First-principles data

At the r²SCAN level, oxygen vacancy with incorporated hydrogen near the interface between amorphous HfO₂ and the amorphous In₃GaZn₂O₈ beneath it (within non-crystalline In₃GaZn₂O₈, 1.2 Å from interface no. 1) (remark: one site in one model; shallow levels aren't counted; the passivant doesn't stay bonded at the defect; a nearby site is lower; a lower state of another sort isn't counted; includes a wider rearrangement of the stack; its depth differs with its charge) shows an energetically favored charge state with the Fermi level at the top of the valence band of amorphous In₃GaZn₂O₈ of 3 e and a q at EF = E_CBM of amorphous In₃GaZn₂O₈ of 1 e.
According to TASK, substitutional W on an In site near the amorphous Al₂O₃/amorphous In₃GaZn₂O₈ interface (within non-crystalline In₃GaZn₂O₈, 0.3 Å from interface no. 1) (remark: one site in one model; shallow levels aren't counted) has an energetically favored charge state with the Fermi level at the top of the valence band of amorphous In₃GaZn₂O₈ of 3 e and a q at EF = E_CBM of amorphous In₃GaZn₂O₈ of 1 e.